Calculated properties

| Formula | Symmetry | System | Method | Remark | Result |
|---|---|---|---|---|---|
| gas-phase reaction CoCp(C2H4)(CO) → CoCp(CO) + C2H4 | - | - | a collision-limit estimate on ωB97M-V//PBE0-D3(BJ) | not checked against measurements; unsure, as CCSD(T) disagrees | log₁₀ of the upper-bound high-pressure-limit rate coefficient in s⁻¹ at 200 °C 10.3; log₁₀ of the upper-bound high-pressure-limit rate coefficient in s⁻¹ at 300 °C 11.9; log₁₀ of the upper-bound high-pressure-limit rate coefficient in s⁻¹ at 400 °C 13.0 |
| tetragonal (P42/nmc) HfO2 with Sm on 6.25% of the cation sites and compensating vacancies on 1.56% of the O sites | - | stress-free, one quasi-random Hf30Sm2O63 cell | HSE06 | not checked against measurements; the tetragonal cell is distorted, and is tetragonal only on average | min(apc, bpc, cpc) 5.092 Å; bpc (apc ≤ bpc ≤ cpc) 5.116 Å; maximum pseudocubic lattice parameter 5.157 Å |
| pyridine adsorbed on bare β-Ga2O3(010) | - | adsorbed without dissociation, 0.73/nm² | r²SCAN+rVV10 | the surface is metastable, as it has a lower form | adsorption energy, defined as E(adsorbate/surface) − E(surface) − E(free adsorbate) -2.17 eV |
| interstitial oxygen near the interface between amorphous HfO2 and the underlying amorphous InGaZnO4 | - | 0.5 Å into the amorphous HfO2 from interface 1, bonded to 1 Hf + 1 O + 1 Zn at charge 0, bonded to 1 Hf + 1 In + 1 Zn at charge -2 | TASK | one site in one model; a metastable level in HSE06; its depth differs with its charge; the same calculation in HSE06 missed its lab check | (0/-1) charge transition level above the a-InGaZnO4 VBM 1.54 eV |
| PdAl | P213 | (110) surface, outer planes as cut: Al/AlPd/Pd/Pd at depths of 0.0/0.7/1.4/1.7 Å | optB88-vdW//rev-vdW-DF2 | not checked against measurements | E_vac − EF 4.7 eV |
| *CH2CHCHCH2 + *O → *CH2CHCCH2 + *OH on Ru(10-15) | - | - | rev-vdW-DF2 | this method missed its lab check | activation energy Ea (reference: reactants adsorbed separately) 2.04 eV |
| gaseous AlMe2(NEt2) | - | name: (diethylamido)dimethylaluminium | ωB97M-V//ωB97X-D3(BJ) | - | ΔE_relax (cation, neutral geometry → cation geometry) -0.49 eV |
| ZrO2:La,Cl (P21/c monoclinic) with 3.12% cation-site La and 1.56% anion-site Cl | - | zero external stress, random alloy modelled by one Zr31LaO63Cl SQS | LDA | not checked against measurements | min(apc, bpc, cpc) 5.111 Å; bpc (apc ≤ bpc ≤ cpc) 5.226 Å; maximum pseudocubic lattice parameter 5.231 Å |
| InGaZnO4 in non-crystalline form | - | reaction Ga-O + H2 → Ga-H + H-O of one molecule with one Ga-O bond, at one 1.86 Å bond picked as typical, with the attacked Ga bonded to 4 O, and the leaving O to 2 Ga, 1 Zn and 1 In at angles of 83°, 98° and 116° to the bond, at the transition state | r²SCAN+rVV10 | a learned potential made the glass; other bonds change too; reducing the cations instead may be far more favourable; the attacked bond doesn't fully break | imaginary frequency ν‡ with the rest of the glass network frozen 824 cm^-1; distance between the attacked Ga and the leaving O 2.48 Å; distance between the attacked Ga and the attacking H of the molecule 1.80 Å; H–H separation between the attacking and transferring atoms of the molecule 0.93 Å; separation between the departing oxygen and the hydrogen being transferred 1.31 Å |
| Cu | Fm-3m, cubic | Os on Cu's site at the intrinsic stacking fault on (111) | r2SCAN | - | osmium Bader net charge at the nearest site to the fault plane -0.41 e; d_min(Os–X) at the site nearest the fault plane, X = any neighboring atom 2.554 Å; Bader charge of Os far from the fault -0.42 e; dNN(Os) far from the fault 2.555 Å; V_rel (far from the fault) 3.6 Å^3 |
| ZrO2:Cd (Pca2₁, 3.12% cation-site substitution, 1.56% of O sites vacant for charge balance) | - | unstressed, one Zr31CdO63 SQS, uniform polarization inversion, polar → tetragonal → reversed polar | r²SCAN+rVV10 | not checked against measurements | activation barrier for ferroelectric switching 32.1 meV per formula unit; total energy change on polarization reversal with the dopant configuration frozen 10.2 meV per formula unit; c-axis spontaneous polarization, half the polarization change on switching 49.3 μC/cm² |
| clean (111) surface of rhodium | - | O atom (bonded to O, and to Rh of the surface) of intact adsorbed O2, surface coverage 1.01 nm⁻² | r²SCAN+rVV10 | - | interatomic distance between bonded O atoms 1.41 Å; d(O–Rh_surf) 1.96 Å; vertical distance above the highest heavy atom of the adsorbate-free surface 1.9 Å |
| an O vacancy near the interface of monoclinic HfO2(001) on amorphous SiO2 | - | 0.5 Å into the monoclinic HfO2 from interface 2, at a site bonded to 2 Hf + 1 Si | HSE06 | one site in one model; one charge is only metastable; this method missed its lab check | thermodynamic transition level ε(-1/-2) referenced to the valence band maximum of monoclinic HfO2 5.74 eV; EC(m-HfO2) − E(-1/-2) -0.06 eV; (-1/-2) charge transition level above the a-SiO2 VBM 6.35 eV; conduction band minimum of amorphous SiO2 minus the (-1/-2) charge transition level 1.12 eV |
| YRuSi | Pnma, orthorhombic | r2SCAN-optimized geometry with lattice parameters b < a < c | HSE06 | - | average Fermi velocity 3.38 ×10⁵ m/s |
| bcc V | - | - | optB88-vdW | has imaginary modes | percentage deviation of the relaxed volume from the rev-vdW-DF2 result 0.9 % |
| amorphous TaC with one added Ti atom | - | largest interstitial voids as initial sites, relaxed, arithmetic mean over sites | PBEsol on r²SCAN geometries | not checked against measurements; a learned potential made the glass; the glass settled further at some sites | dissolution energy relative to bulk Ti -2.57 eV |